compound	symmetry	theory	result
Hf₂RhGa₃	Cm	r²SCAN	field gradient Vzz (Rh) 4.80 ×10²¹ V/m²; field gradient's asymmetry (Rh) 0.82
PbMnCl4	I41/amd	r2SCAN+U+rVV10	net moment 0.00 μB/atom
Y₈Ge₃SbTe₄	R-3m	r2SCAN+rVV10	nearest neighbours (Y–Ge) 2.89 Å; nearest neighbours (Y–Sb) 3.00 Å; nearest neighbours (Y–Te) 3.08 Å
ScGeTe	P4/nmm	r²SCAN	wavelength (dip in reflectance) 610 nm; reflectance (dip in reflectance) 40 %
LaPt₃P	P4mm	r²SCAN	colour CIELAB (L*) 76; colour CIELAB (a*) 2; colour CIELAB (b*) 3; colour CIELAB (C*) 4
double hexagonal close-packed Ce	-	r²SCAN	mean interband ε2 from 800 to 2500 nm 92
Ra₃Pa₂O₇	I4/mmm	HSE	calculated least direct gap 0.73 eV
C₆H₈F₁₂N₄Ta₂	P2₁/c	r2SCAN+rVV10	energy of formation -1.58 eV/atom
AgVCl6	R-3	r²SCAN	energy of formation -1.05 eV/atom
CsS₂	I-42d	r2SCAN+rVV10	volume 35.1 Å³/atom
Ba₄Sr₄Cu₇CoO₂₄	Cm	r²SCAN	energy of formation -1.54 eV/atom
Ba5CaMg4	P4/mmm	r²SCAN	electrons per atom (filled shells, Ba 5p) 6.0; band centre from the Fermi level (filled shells, Ba 5p) -14.29 eV